Calculated properties

crystal  theory  remark  segregation energy from the energetically most favorable site in bulk rhodium (negative if exothermic) [eV]
intergranular diffusion of S along the Σ9 (221)[1$\bar{1}$0] symmetric tilt boundary in fcc Rh  PBEsol  the same calculation in r2SCAN missed its lab check  -1.70